NH2* + O* → NH* + OH* on Mo(110) by harmonic transition-state theory on r2SCAN+rVV10//rev-vdW-DF2 (remark: the same calculation in rev-vdW-DF2 missed its lab check on barriers) -> log10 of the forward rate constant in s⁻¹ (200 °C, per site at unit coverages) 3.7, log10 of the forward rate constant in s⁻¹ (300 °C, per site at unit coverages) 5.3, log10 of the forward rate constant in s⁻¹ (400 °C, per site at unit coverages) 6.4, log10 of the backward rate constant in s⁻¹ (300 °C, per site at unit coverages) 6.2
water-induced Si–Si bond scission in the Si(SiH3)2(OH)-SiH3 cluster model of silicon in aqueous solution, 4 further explicit waters, in pure water, an alternative to the lowest path found, associative path by ωB97M-V/C-PCM//B3LYP-D4 (remark: this method missed its lab check) -> Gibbs energy barrier at 25 °C (largest rise from the reactants or any minimum reached first) 115.6 kJ/mol
α-cristobalite SiO2(101) with 4.9 single silanols per nm², band of the O-H stretch of OH bonded to two Hf (one mode per cell) at the reacting site after the step Hf-O-H* + HfCl4 → Hf-O-HfCl3* + HCl (earlier: HfCl4 binds at O-H and loses Cl as HCl, then H2O replaces the grafted group's Cl with OH, releasing HCl (three times)), 1.6 nm² cell by DFT (PBEsol) (remark: such values missed their lab check in r2SCAN+rVV10; the product may have lower forms) -> harmonic wavenumber 3687 cm-1
rutile TiO2 with 2 Ti replaced by Al and 1 oxygen vacancy in a supercell of 16 formula units, lowest arrangement found, (001) film at -2% biaxial strain, space group Fmm2 by DD-PBE0 on r2SCAN+rVV10 geometries (remark: not checked against measurements; the rutile cell can't hold a distortion that may lower it) -> theoretical band gap 3.3 eV
atomic carbon adsorbed as a layer on Si/Ti-terminated Ti5Si3(0001), 1.44 nm² cell by rev-vdW-DF2 -> work function (2.1 per nm²) 4.58 eV, mean Bader charge per adsorbate (2.1 per nm²) -1.91 e
HF on chlorinated monoclinic HfO2(-111) with 2.3 terminal and 6.9 bridging Cl per nm², coverage 0.76 per nm², intact by r2SCAN+rVV10 (remark: at best metastable, as a reacted form is lower in r2SCAN+rVV10) -> deformation energy of the surface 0.05 eV, deformation energy of the adsorbate 0.01 eV, interaction energy of the deformed adsorbate and surface -0.44 eV, nonlocal dispersion term of the adsorption energy -0.09 eV, zero-point energy change on adsorption 0.06 eV, highest harmonic wavenumber of the adsorbate 3601 cm-1
gas-phase reaction Rh(CH2CHCH2)3 + N2H4 → Rh(CH2CHCH2)2(NH2NH) + CH3CHCH2 by PW6B95-D3(BJ)//ωB97X-D3(BJ) (remark: the same calculation in ωB97M-V missed its lab check on transition metals' reaction enthalpies) -> reaction enthalpy at 298 K 19.0 kJ/mol
low-density amorphous InGaZnO4 (4.75 g/cm³), O atom (neighbours Zn at 1.98 Å (which has 4 O), Zn at 1.98 Å (4 O), In at 2.05 Å (4 O); 2.66 Å from the defect) at interstitial H (charge -1; as H on metal; nearest metals Ga at 1.6 Å, In at 2.3 Å, Zn at 2.7 Å, Ga at 3.0 Å and Ga at 3.0 Å) by HSE06 ΔSCF on r2SCAN geometries (remark: not checked against measurements; a learned potential made the glass; usually not the lowest form at this charge; includes a lasting rearrangement of the glass; without the cell's charged background, about 0.2 eV higher per unit of positive charge) -> core-level O 1s binding-energy shift (relative to its element's mean in the defect-free film) -0.93 eV
beta-Ga2O3 (C2/m), C on Ga's site, tetrahedral Ga site, charge +1, C relaxed off the site, no free-carrier scattering, averaged over directions by PBEsol (partly with r2SCAN force constants) + T-matrix and Boltzmann transport (remark: the same calculation in r2SCAN missed its lab check on dopants that give free carriers; the defect's scattering is probably a little low) -> threshold defect concentration (lowering the lattice thermal conductivity at 300 K by 10%) 4.5e+19 cm⁻³, threshold defect concentration (lowering the lattice thermal conductivity at 300 K by 50%) 7.1e+20 cm⁻³
hydroxylated hexagonal La2O3(0001), with 10.0 OH per nm², etch step *La + *OH + HBr(g) → *La-Br + H2O(g) (HBr turning OH into H2O), 1.20 nm² cell by ωB97M-V//r2SCAN+rVV10 (remark: not checked against measurements; the surface has many forms, and lower ones may exist; the surface is metastable, as it has a lower form) -> reaction energy (from the separated reactants to the separated products) -1.34 eV, reaction energy (from the separated reactants to the separated products, at the best site found) -1.58 eV, reaction energy (from the separated reactants to the adsorbed products, before desorption) -1.62 eV
amorphous InGaZn4O7 with an amorphous Al2O3 overlayer, model's only O atom bonded to three Ga in the amorphous InGaZn4O7 in a stack by PBEsol on HSE06 geometries (remark: atoms' shifts narrowly missed their lab check; one small model of the interface) -> initial-state O 1s binding-energy shift (relative to the mean line inside the amorphous InGaZn4O7) 0.01 eV
GeAsSe (Pnna), P on Se's site by r2SCAN+rVV10 with HSE06 band edges (remark: this method missed its lab check) -> highest stable charge 1 e, lowest stable charge -1 e
AlHCl* dissociation to AlCl* + H* on the RhAl(110) surface exposing both Al and Rh by rev-vdW-DF2 (remark: this method puts whole depositions too far uphill; a bond is so stretched that an adsorbate may be little more than its pieces) -> reaction energy (each species adsorbed separately) -0.15 eV
anatase (TiO2), Al_{Ti}, charge 0, spin 1/2, about Cs symmetry, nucleus: O with 3 Ti at 1.92 to 2.00 Å, 2.72 Å from the atom with the most spin, mean of 2 alike by PBEsol on HSE06 geometries (remark: a lower, rearranged state exists) -> isotropic ¹⁷O hyperfine coupling a -6.60 MHz, axial ¹⁷O hyperfine coupling b (A∥ = a + 2b) -9.46 MHz, quadrupole coupling eQVzz/h of ¹⁷O -1.01 MHz, net spin on the atom (in its Voronoi cell) 0.060 electrons
rock-salt-structured MgO with Mg-site Ba substitution (2 in 16 f.u.), one quasi-random cell, stress-free, space group Fmm2, pseudocubic axes a ≤ b ≤ c by DFT-LDA (remark: not checked against measurements; the rock-salt cell is partly reconstructed; includes local shifts around the defects) -> mean polar displacement of Mg along a 0.000 Å, mean polar displacement of Mg along b 0.210 Å, mean polar displacement of Mg along c 0.210 Å, ionic polarization from formal charges 46.8 μC/cm²
rhodium (111) surface with a quarter of its top-layer atoms replaced by nickel by DFT (PBEsol) (remark: the added element's arrangement is assumed) -> d-band centre of top-layer Ni relative to the Fermi level -1.33 eV, d-band centre of top-layer Rh relative to the Fermi level -1.78 eV
Sc-doped wurtzite GaN with Sc on 41.7% of cation sites, filling adjacent (0001) planes one after another, stress-free, Ga28Sc20N48 cell, single domain by DFT-LDA (remark: not checked against measurements) -> elastic constant C11 282 GPa, elastic constant C12 128 GPa, elastic constant C13 125 GPa, elastic constant C33 266 GPa, elastic constant C44 58 GPa
amorphous In-Ga-Zn-O (In:Ga:Zn = 3:2:1), Ga atom (bonded to 5 O at 1.85 to 2.07 Å), defect-free, quenched sample 2 by r2SCAN meta-GGA (remark: such values missed their lab check; a learned potential made the glass) -> quadrupole coupling C_Q of ⁷¹Ga 11.1 MHz, field-gradient asymmetry η 0.65
amorphous Ga-Zn oxide (Ga:Zn = 5:1), Ga atom (bonded to 5 O; 3.60 Å from the defect) at interstitial H (charge -1; as H on metal; nearest metals Ga at 1.6 Å, Ga at 2.4 Å, Ga at 2.9 Å, Ga at 3.0 Å and Zn at 3.1 Å) by r2SCAN meta-GGA (remark: such values missed their lab check; a learned potential made the glass; usually not the lowest form at this charge) -> quadrupole coupling C_Q of ⁷¹Ga 13.3 MHz, field-gradient asymmetry η 0.76
adsorbed CH2C(O)CHC(C)O on Ru(10-11) by r2SCAN+rVV10//rev-vdW-DF2 (remark: the same calculation in rev-vdW-DF2 missed its lab check) -> formation energy (against CH4(g), H2O(g) and H2(g)) 4.73 eV
CH3C(CH2)CH3 bound to the (001) face of β-Mo2N terminated by both molybdenum and nitrogen by RPBE//rev-vdW-DF2 (remark: the same calculation in rev-vdW-DF2 missed its lab check) -> adsorption energy (negative if bound) -0.12 eV, formation energy (against CH4(g) and H2(g)) 3.56 eV
reaction 1/2 [IrCl3]2(g) + 3/2 SiH4(g) → Ir(s) + 3/2 SiCl2(g) + 3 H2(g) by RPBE//rev-vdW-DF2 (remark: this method missed its lab check, putting depositions too far uphill) -> electronic reaction energy -1.95 eV, reaction free energy with each gas at 1 bar (200 °C) -3.66 eV, reaction free energy with each gas at 1 bar (300 °C) -3.98 eV, reaction free energy with each gas at 1 bar (400 °C) -4.30 eV
amorphous In-Ga-Zn-O (In:Ga:Zn = 1:1:2), H atom (neighbours Zn at 1.70 Å (which has 3 O), Zn at 1.86 Å (4 O); nearest O at 2.51 and 2.54 Å; H at 2.27 Å) with the most spin in its sphere at an O vacancy holding two H (charge +1; as two H on metals; the missing O was bonded to 1 Ga and 2 Zn; nearest metals Ga at 1.9 Å, Zn at 2.0 Å, Zn at 2.2 Å, Zn at 3.2 Å and Ga at 3.3 Å) by r2SCAN meta-GGA (remark: a learned potential made the glass; the structure isn't a minimum in HSE06; this form is never the stable one in HSE06) -> net s spin on the atom (in its PAW sphere) 0.173 electrons
Si3Ge (P-4m2) with B on 6.25% of the Ge sites (7.5×10²⁰ cm⁻³), ordered alloy, periodic array of neutral dopants, at the undoped r2SCAN lattice, no spin-orbit coupling by LAK on r2SCAN geometries (remark: not checked against measurements) -> number of free holes per dopant 1
Si-Cl hydrolysis of Si(SiH3)3-Cl by H2O (halogen-etched Si cluster model, aqueous), 3 further explicit waters, in pure water, associative path by ωB97M-V/SMD//B3LYP-D4 (remark: this method missed its lab check; the change with temperature is unreliable) -> Gibbs energy barrier at 80 °C (largest rise from the reactants or any minimum reached first) 33.7 kJ/mol, log10 of the Eyring rate per bond in s⁻¹ (80 °C, in pure water) 7.9, Gibbs energy barrier at 160 °C (largest rise from the reactants or any minimum reached first) 46.5 kJ/mol, log10 of the Eyring rate per bond in s⁻¹ (160 °C, in pure water) 7.3
a-InGaO (In:Ga = 1:1), In atom (bonded to 6 O; to 7 O without the defect; 2.73 Å from the defect) at interstitial H (charge +1; as a hydroxyl; nearest metals Ga at 2.5 Å, Ga at 2.7 Å, In at 2.7 Å, In at 2.7 Å and Ga at 2.8 Å) by r2SCAN meta-GGA (remark: such values missed their lab check, which had only other elements; a learned potential made the glass) -> quadrupole coupling C_Q of ¹¹⁵In -183 MHz, field-gradient asymmetry η 0.33
B1-phase AlN with Ga occupying 33.3% of cation sites, stress-free, one quasi-random Al32Ga16N48 cell by HSE06 on r2SCAN+rVV10 geometries (remark: the same calculation in r2SCAN+rVV10 missed its lab check) -> energy relative to the wurtzite phase 551.5 meV per formula unit
solid Cu(C13H25N2)(C8H18Si2) (C13H25N2 has SMILES CC(=CC(C)=NCC(C)C)[N-]CC(C)C, C8H18Si2 has SMILES C[Si](C)(C)C#C[Si](C)(C)C), molecular crystal, space group P-1, 2 formula units per primitive cell by r2SCAN+rVV10//rev-vdW-DF2 (remark: the same calculation in rev-vdW-DF2 missed its lab check on differences between like compounds; melting and decomposition are ignored; a very soft mode may overstate the entropy and pressure) -> log10 of the vapor pressure in Pa (25 °C) -5.6, log10 of the vapor pressure in Pa (100 °C) -0.7, log10 of the vapor pressure in Pa (150 °C) 1.7, log10 of the vapor pressure in Pa (200 °C) 3.5, sublimation temperature at a vapor pressure of 1 Torr 434 K
4H-SiC, Cl_{C}–V_{C} complex, on the hexagonal site of C and the hexagonal site of C, net spin 1 μB at charge 0 and 0 μB at charge -1 by r2SCAN + one-dimensional multiphonon theory with HSE06 coupling (remark: such values missed their lab check badly, and real capture can be far faster) -> direct multiphonon capture cross-section at 300 K (electron capture at charge 0) 6e-15 cm²
polar orthorhombic (Pca21) Hf0.5Zr0.5O2 with Y on 6.25% of the cation sites and compensating vacancies on 1.56% of the O sites, (001) film at 0% biaxial strain, one quasi-random Hf15Zr15Y2O63 cell, uniform polarization reversal with oxygen crossing the cation planes, through Pbcm by DFT-LDA (remark: not checked against measurements) -> switching barrier 149.6 meV per formula unit, energy of the reversed state relative to the start, with the dopants left in place 3.0 meV per formula unit, spontaneous polarization (half the charge switched along c) 66.6 μC/cm²
wurtzite AlN alloyed with La at 33.3% of the cation sites, (0001) film at +1% biaxial strain, one quasi-random Al32La16N48 cell by DFT-LDA (remark: the same calculation in r2SCAN+rVV10 missed its lab check) -> electromechanical coupling kt² 5.5 %
dangling-bond center As2O≡In• near the interface between HfO2 and an In-terminated InAs(001) substrate, 0.3 Å into the InAs from interface 1, the upper cation-terminated (001) face of InAs against HfO2, total charge 0, reaction: In-H → bare In + H in a nearby bond by r2SCAN + harmonic transition-state theory (remark: one path at one site in one model; the bonds that change differ from those named; only H's modes are counted, with one too many at the saddle; no tunnelling; not checked against measurements) -> kinetic isotope effect on the forward rate, hydrogen over deuterium (at 125 °C) 0.9, kinetic isotope effect on the forward rate, hydrogen over deuterium (at 400 °C) 0.9, kinetic isotope effect on the reverse rate, hydrogen over deuterium (at 125 °C) 1.1, kinetic isotope effect on the reverse rate, hydrogen over deuterium (at 400 °C) 1.0